crystal, symmetry, case, theory, remark, result
zirconium disilicide, "Cmcm, no. 63", "suspended 0.84 nm diameter [001]-oriented nanowire, 12 atoms per unit cell, composition Zr4Si8", PBEsol on rescaled r2SCAN geometries, not checked against measurements, E − E_bulk per atom at 0 K 1.072 eV per atom; effective surface energy γ_eff at 0 K (excess energy per nominal area) 2.18 J/m^2
Al3Ru2, "I4/mmm, no. 139", "free-standing (001) slab, 2.86 nm thick,, 20 atomic layers thick, Al surface and Ru subsurface layers on each side, 1.26 Å apart before relaxation", r2SCAN, not checked against measurements, E − E_bulk per atom at 0 K 0.081 eV per atom; effective surface energy γ_eff at 0 K (excess energy per nominal area) 1.37 J/m^2
Al3Pt2, "P-3m1, no. 164", "suspended 0.49 nm diameter [2-1-10]-oriented nanowire, 5 atoms per unit cell, composition Al3Pt2", r2SCAN, not checked against measurements; partly reconstructed from the ideal cut, E − E_bulk per atom at 0 K 1.483 eV per atom; effective surface energy γ_eff at 0 K (excess energy per nominal area) 1.83 J/m^2
HfSi2, Cmcm, "free-standing 0.82 nm diameter [100] nanowire, 12 atoms per repeat, as Hf4Si8", r2SCAN, not checked against measurements; partly reconstructed from the ideal cut, E − E_bulk per atom at 0 K 1.013 eV per atom; effective surface energy γ_eff at 0 K (excess energy per nominal area) 2.06 J/m^2
PtAl2, Fm-3m, "free-standing 1.46 nm diameter [110] nanowire, 41 atoms per repeat, as Al27Pt14", PBEsol on rescaled r2SCAN geometries, not checked against measurements, excess energy with respect to bulk at 0 K with metallic platinum as the reference for surplus atoms 0.431 eV per atom; surface energy per nominal area at 0 K (excess atoms referenced to Pt metal) 1.48 J/m^2